## ordered Cd0.2Hg0.8Te in I-4m2, #119
r2SCAN results
formation enthalpy: -0.3 eV atom⁻¹

## SrNa2GeBr6 in R3, #146
r2SCAN results
formation enthalpy: -1.7 eV atom⁻¹

## Sn2CdI3Br3 in Cm, #8
HSE06 results
remark: doubtful: it includes the strain energy of another functional's geometry
formation enthalpy: -0.8 eV atom⁻¹

## Sc4GeO8 in C2/m
r2SCAN+rVV10 results
formation enthalpy: -3.3 eV atom⁻¹

## ZnAl2Se3S in Cm
PBEsol results
formation enthalpy: -0.8 eV atom⁻¹

## PbInI2Br in Cm, #8
PBEsol results
formation enthalpy: -0.8 eV atom⁻¹

## AuHf4GeC2 in P-6m2, #187
HSE06 results
remark: doubtful: it includes the strain energy of another functional's geometry
formation enthalpy: -0.8 eV atom⁻¹

## GaPdY2 in Amm2, #38
MACE-MPA-0 (machine-learned potential) results
formation enthalpy: -0.8 eV atom⁻¹

## Sr2IrSnN2 in Pmmm
SCAN+rVV10 results
formation enthalpy: -0.6 eV atom⁻¹

## ordered ZnS0.25Te0.75 in P3m1, #156
PBEsol results
formation enthalpy: -0.4 eV atom⁻¹

## Ta2MoSe4Te2 in P3m1
HSE06 results
remark: doubtful: it includes the strain energy of another functional's geometry
formation enthalpy: -0.7 eV atom⁻¹

## PtMo3Nb3Ta in Pmmm, #47
LDA results
remark: doubtful: it includes the strain energy of another functional's geometry
formation enthalpy: -0.2 eV atom⁻¹

## ZnHfSb in P4/nmm
r2SCAN results
formation enthalpy: -0.4 eV atom⁻¹

## PbGe6Si in P3m1, #156
r2SCAN results
formation enthalpy: 0.1 eV atom⁻¹

## SrBa2S3 in Immm, #71
HSE06 results
formation enthalpy: -2.3 eV atom⁻¹

## Hf3SrBaO8 in Cm, #8
PBEsol results
formation enthalpy: -3.4 eV atom⁻¹